DFT results

r2SCAN predicts that the (110) face of ScTiPd₂ (P4/mmm) (thickness t = 4.5 Å) (remark: doubtful) has an average DOS within approximately ±0.2 eV of the Fermi level of 1.070 states/eV per atom. HSE06 predicts that a neutral native Nb interstitial (Nbᵢ) in Nb₂CSe₂ (P3̄m1) (35-atom supercell) has an average DOS within approximately ±0.4 eV of the Fermi level of 0.348 states/eV per atom. rev-vdW-DF2 predicts that Rb3K2LiBi2 (R-3m) has a bulk modulus B_0 of 11 GPa. LDA predicts that a (110)-oriented slab of MgAgBi (ca. 12 Å thick, outermost silver exchanged for mercury) has an average DOS within approximately ±0.2 eV of the Fermi level of 0.440 states/eV per atom. PBEsol+SOC predicts that YTi2Ga2 (I4/mmm) has an average DOS within approximately ±0.2 eV of the Fermi level of 1.013 states/eV per atom, a largest local magnetic moment (spin contribution) of 0.567 Bohr magnetons and a magnitude of the largest atomic orbital magnetic moment of 0.011 Bohr magnetons. HSE06 predicts that the (10-10) surface of Ti6PtGe2 (P-62m) (12.4 Å film) (remark: doubtful: it includes the strain energy of another functional's geometry) has a surface energy of 2.3 J m-2. r2SCAN+SOC predicts that the (101̄0) face of Li₂IrSi₃ (P6₃/mmc) (thickness t = 12.9 Å) has an average DOS within approximately ±0.2 eV of the Fermi level of 0.254 states/eV per atom. r2SCAN predicts that V substituting for Hf in Hf2IrNi3Si4 (P-4m2) (1 in 8) has a lattice parameter a of 3.724 Å, a c lattice constant of 9.876 Å, an average bond length at the dopant site (16 nearest neighbors) of 2.966 Å and a ΔV_atom/V_atom of -0.405 %. r2SCAN predicts that the (110) surface of Ti3CoPd2 (P4/mmm) (7.9 Å film) has an average DOS within approximately ±0.2 eV of the Fermi level of 0.722 states/eV per atom, an electron spin polarization in an energy window around E_F of 25.63 % and a largest local magnetic moment (spin contribution) of 1.571 Bohr magnetons. PET-OMat-S (machine-learned potential) gives the (010) surface of IrNiGe2 (Pmc21) (11.9 Å film) a surface energy of 2.1 J m-2. vdW-DF-C09 predicts that the (010) surface of BaMg5Pt2 (Immm) (4.1 Å film) (remark: doubtful: it includes the strain energy of another functional's geometry) has a surface energy of 1.0 J m-2. r2SCAN+SOC predicts that a P-on-N substitution (P(N)) in V₄In₂CN (P3̄m1) (1 of 4 replaced) has an average DOS within approximately ±0.4 eV of the Fermi level of 0.734 states/eV per atom. AK13 predicts that Cd₅BeS₃Te₃ (Cm) has a median photon energy of the optical transitions of 5.802 eV. vdW-DF-C09 gives the (110) face of VAgAl₂ (P4/mmm) (thickness t = 9.7 Å) an average DOS within approximately ±0.2 eV of the Fermi level of 0.423 states/eV per atom. rMS-RPBEl gives a (001)-oriented slab of CrAl₁₂ (ca. 8 Å thick, outermost aluminum exchanged for gallium) (remark: doubtful) a net magnetization of 0.1 Bohr magnetons per atom. r2SCAN+SOC predicts that a Zr-on-Ti substitution (Zr(Ti)) (3-fold site) in Ti₈SiC₃ (R3̄m) (1 of 16 replaced) has an average DOS within approximately ±0.4 eV of the Fermi level of 0.640 states/eV per atom. r2SCAN predicts that a Se-on-In substitution (Se(In)) in InGaZnO₄ (R3m) (1 of 4 replaced) has a lattice parameter a of 3.328 Å, a c lattice constant of 25.68 Å, an average bond length at the dopant site (6 nearest neighbors) of 2.235 Å and a ΔV_atom/V_atom of 0.741 %. r2SCAN gives S substituting for P in Ga4NP2As (P-4m2) (1 in 8) an energy of substitution of 0.1 eV. PBEsol gives the (100) face of TbNi₂Si₂ (I4/mmm) (thickness t = 5.9 Å) an average nearest-neighbor distance of 2.367 Å, a film thickness (nucleus to nucleus) of 4.116 Å and a minimum interatomic distance of 2.186 Å. r2SCAN+rVV10 predicts that Ag₂Cu₃F₈ (C2/m) (remark: doubtful: it includes the strain energy of another functional's geometry) has a heat of formation of -1.6 eV/atom. r2SCAN+SOC gives the (001) face of TaSn (P2₁3) (thickness t = 5.4 Å) an average DOS within approximately ±0.2 eV of the Fermi level of 0.629 states/eV per atom. r2SCAN predicts that the (101) surface of Mo2Ni (I4/mcm) (3.7 Å film) has an average DOS within approximately ±0.2 eV of the Fermi level of 1.189 states/eV per atom. PBEsol predicts that a neutral Sb-on-Sn antisite (Sb(Sn)) in Sr₃Sn₄Sb (I4/mcm) (32-atom supercell) has a mean outward relaxation of the nearest neighbours around the defect of 0.083 Å and a largest displacement of a host atom of 0.126 Å. r2SCAN+rVV10 predicts that a neutral N vacancy in LaNi2GeN (C2/c) (30-atom cell) has an average DOS within approximately ±0.4 eV of the Fermi level of 0.577 states/eV per atom. HSE06 predicts that the (110) face of Ba₃MgAg₂ (P4/mmm) (thickness t = 8.6 Å) (remark: doubtful) has an average DOS within approximately ±0.2 eV of the Fermi level of 0.883 states/eV per atom. r2SCAN+rVV10+SOC gives an In-on-Cu substitution (In(Cu)) in L12 AuCu₃ (Pm3̄m) (1 of 24 replaced) an average DOS within approximately ±0.4 eV of the Fermi level of 0.296 states/eV per atom. LDA gives TlHgInCl₆ (P312) (remark: doubtful: it includes the strain energy of another functional's geometry) a heat of formation of -1.1 eV/atom. rev-vdW-DF2 gives a neutral native Te interstitial (Teᵢ) in La₈GeTe₄S₃ (R3̄m) (32-atom supercell) an average DOS within approximately ±0.4 eV of the Fermi level of 0.388 states/eV per atom. r2SCAN predicts that a N-on-H substitution (N(H)) in perovskite LiNiH₃ (1 of 24 replaced) has an average DOS within approximately ±0.4 eV of the Fermi level of 0.151 states/eV per atom, an electron spin polarization in an energy window around E_F of -5.14 %, a net spin magnetisation per cell of 1.823 Bohr magnetons and a largest local magnetic moment (spin contribution) of 0.688 Bohr magnetons. PBEsol gives V₃Pd₆CuAg₂ (Cmmm) a heat of formation of -0.2 eV/atom. HISS predicts that SnPb₂₀S₁₅Se₆ (Cm) has a computed maximum bandgap in the neighbourhood of the Fermi energy of 0.745 eV and a computed E_LUMO − E_HOMO of 0.745 eV. PBEsol gives Ca₂Mg₃Au₂Ga (Cm) a heat of formation of -0.5 eV/atom.